{"compound": "Pd₃Si", "space_group": "Cmcm, no. 63", "system": "no spin", "method": "r2SCAN", "formation enthalpy [eV/atom]": -0.59, "expt.": "Pd3Si (Pnma): formation enthalpy -253 kJ/mol (298 K)"}